diamond cubic Si in Fd-3m, Zn on Si's site next to interstitial F, charge 0, spin 1/2, about Cs symmetry, nucleus: F with 1 Si at 1.65 Å and 1 Zn at 2.07 Å, part of the defect, 2.89 Å from the atom with the most spin by DFT-HSE06 → net spin on the atom (in its Voronoi cell) 0.020 electrons, net s spin on the atom (in its PAW sphere) 0.001 electrons, net p spin on the atom (in its PAW sphere) 0.006 electrons